Simulation summary

According to r2SCAN ΔSCF, the Si_Zr–H_i pair in monoclinic ZrO2 (space group P21/c) (charge -1, atom: O with 1 Si at 1.63 Å and 2 Zr at 2.12 to 2.22 Å, 1.6 Å from the defect) (remark: such values missed their lab check) has a ΔEB(O 1s) relative to the same site in the perfect lattice of 0.97 eV, an O 1s binding energy minus its site-averaged value in the defect-free lattice of 0.74 eV, an initial-state O 1s binding-energy shift with respect to the corresponding site in the pristine crystal of 0.38 eV and a final-state contribution to the O 1s core-level shift relative to the same site in the perfect crystal of 0.59 eV. At the DFT-HSE06 level, interstitial Ni in wurtzite GaN (space group P63mc) (net spin 1 μB at charge +1 and 0 μB at charge 0) shows a mass-weighted displacement ΔQ between charge states +1 and 0 of 4.18 amu^½ Å and a max. atomic displacement, +1/0 of 0.42 Å.